compound  system  theory  work function Φ at 2.7 nm⁻² [eV]  average QTAIM (Bader) charge per adsorbate at 2.7 nm⁻² [e]
adlayer of hfac on Al/Cu-terminated η2-CuAl(001) (axes b < c < a)  1.48 nm² cell, hfac: hexafluoroacetylacetonate  rev-vdW-DF2  4.98  -1.49